formula  space group  method  E_form [eV per atom]
cubic EuTiO3  -  rev-vdW-DF2  -3.37
Ba4B11O20F  Cmc21  DFT-r2SCAN  -2.90